Calculated properties

## ErCoGe (Pnma)
r2SCAN meta-GGA results
plasma frequency ω$_p$: 1.38 eV
Fermi velocity v$_F$ (rms): 1.78 ×10⁵ m/s
product of electrical resistivity ρ and carrier mean free path λ: 52.6 ×10⁻¹⁶ Ω m²
minimum plasma frequency: 1.38 eV
maximum plasma frequency: 1.39 eV
ρλ product along the best axis: 50.9 ×10⁻¹⁶ Ω m²

## La$_2$Rh$_3$In$_5$ (Cmc2$_1$)
r2SCAN meta-GGA results
plasma frequency ω$_p$: 2.81 eV
Fermi velocity v$_F$ (rms): 3.40 ×10⁵ m/s
product of electrical resistivity ρ and carrier mean free path λ: 22.9 ×10⁻¹⁶ Ω m²
minimum plasma frequency: 1.55 eV
maximum plasma frequency: 4.07 eV
ρλ product along the best axis: 11.6 ×10⁻¹⁶ Ω m²

## Cu$_2$Ag$_2$Au$_7$ (Imm2)
r2SCAN meta-GGA results
plasma frequency ω$_p$: 6.70 eV
Fermi velocity v$_F$ (rms): 10.4 ×10⁵ m/s
product of electrical resistivity ρ and carrier mean free path λ: 11.8 ×10⁻¹⁶ Ω m²
minimum plasma frequency: 6.53 eV
maximum plasma frequency: 6.89 eV
ρλ product along the best axis: 11.1 ×10⁻¹⁶ Ω m²

## La2PtAu3Sn4 (P-4m2)
r2SCAN meta-GGA results
plasma frequency ω$_p$: 4.43 eV
Fermi velocity v$_F$ (rms): 6.55 ×10⁵ m/s
product of electrical resistivity ρ and carrier mean free path λ: 17.7 ×10⁻¹⁶ Ω m²
minimum plasma frequency: 3.37 eV
maximum plasma frequency: 4.88 eV
ρλ product along the best axis: 14.7 ×10⁻¹⁶ Ω m²

## LaPtGa$_3$ (I$\bar{4}$m2)
r2SCAN meta-GGA results
plasma frequency ω$_p$: 4.93 eV
Fermi velocity v$_F$ (rms): 6.78 ×10⁵ m/s
product of electrical resistivity ρ and carrier mean free path λ: 14.4 ×10⁻¹⁶ Ω m²
minimum plasma frequency: 4.87 eV
maximum plasma frequency: 5.04 eV
ρλ product along the best axis: 13.2 ×10⁻¹⁶ Ω m²

## TaNb$_4$Sn (C2/m)
r2SCAN meta-GGA results
plasma frequency ω$_p$: 3.91 eV
Fermi velocity v$_F$ (rms): 3.25 ×10⁵ m/s
product of electrical resistivity ρ and carrier mean free path λ: 11.5 ×10⁻¹⁶ Ω m²
minimum plasma frequency: 2.95 eV
maximum plasma frequency: 4.60 eV
ρλ product along the best axis: 8.22 ×10⁻¹⁶ Ω m²

## Ba$_2$LaFe$_2$O$_7$ (I4/mmm)
r2SCAN+U results
plasma frequency ω$_p$: 1.99 eV
Fermi velocity v$_F$ (rms): 5.37 ×10⁵ m/s
product of electrical resistivity ρ and carrier mean free path λ: 67.4 ×10⁻¹⁶ Ω m²
minimum plasma frequency: 0.18 eV
maximum plasma frequency: 2.43 eV
ρλ product along the best axis: 45.1 ×10⁻¹⁶ Ω m²

## HfZrPt6 (P4/mmm)
r2SCAN meta-GGA results
plasma frequency ω$_p$: 2.20 eV
Fermi velocity v$_F$ (rms): 7.14 ×10⁵ m/s
product of electrical resistivity ρ and carrier mean free path λ: 80.5 ×10⁻¹⁶ Ω m²
minimum plasma frequency: 2.20 eV
maximum plasma frequency: 2.21 eV
ρλ product along the best axis: 80.4 ×10⁻¹⁶ Ω m²

## Ba$_7$RhAu$_3$ (Cm)
r2SCAN meta-GGA results
plasma frequency ω$_p$: 1.45 eV
Fermi velocity v$_F$ (rms): 2.24 ×10⁵ m/s
product of electrical resistivity ρ and carrier mean free path λ: 56.5 ×10⁻¹⁶ Ω m²
minimum plasma frequency: 1.33 eV
maximum plasma frequency: 1.61 eV
ρλ product along the best axis: 46.1 ×10⁻¹⁶ Ω m²

## La$_2$CoNi$_3$Sb$_4$ (P$\bar{4}$m2)
r2SCAN meta-GGA results
plasma frequency ω$_p$: 2.93 eV
Fermi velocity v$_F$ (rms): 4.81 ×10⁵ m/s
product of electrical resistivity ρ and carrier mean free path λ: 29.9 ×10⁻¹⁶ Ω m²
minimum plasma frequency: 2.05 eV
maximum plasma frequency: 3.29 eV
ρλ product along the best axis: 23.9 ×10⁻¹⁶ Ω m²

## BaCu5ZnP2 (P4/mmm)
r2SCAN meta-GGA results
plasma frequency ω$_p$: 4.50 eV
Fermi velocity v$_F$ (rms): 7.85 ×10⁵ m/s
product of electrical resistivity ρ and carrier mean free path λ: 20.0 ×10⁻¹⁶ Ω m²
minimum plasma frequency: 3.51 eV
maximum plasma frequency: 4.92 eV
ρλ product along the best axis: 16.6 ×10⁻¹⁶ Ω m²

## Ac$_2$Rh (R$\bar{3}$m)
r2SCAN+rVV10 results
plasma frequency ω$_p$: 3.55 eV
Fermi velocity v$_F$ (rms): 4.86 ×10⁵ m/s
product of electrical resistivity ρ and carrier mean free path λ: 19.7 ×10⁻¹⁶ Ω m²
minimum plasma frequency: 3.26 eV
maximum plasma frequency: 3.69 eV
ρλ product along the best axis: 18.4 ×10⁻¹⁶ Ω m²